DFT results

With DFT-r2SCAN, we obtain for TaRh$_2$ (Pnma, #62) a states at the Fermi level per eV per atom of its element (Ta 5d) of 0.34 and a states at the Fermi level per eV per atom of its element (Rh 4d) of 0.36.